{"compound": "F on O's site in amorphous InGaZnO4 (cooled at 3 K/ps)", "system": "at an O site originally bonded to Zn at 1.96 Å, Ga at 2.02 Å, In at 2.19 Å, In at 2.26 Å", "method": "DFT (r2SCAN)", "remark": "a learned potential made the glass; not checked against measurements; one site in one model", "energy change on filling the oxygen vacancy from ½F2 (charge 0 before and +1 after, Fermi level at the conduction band edge, negative if favourable) [eV]": -5.00, "energy change on filling the oxygen vacancy from ½F2 (charge +2 before and +1 after, Fermi level at the conduction band edge, negative if favourable) [eV]": -4.06}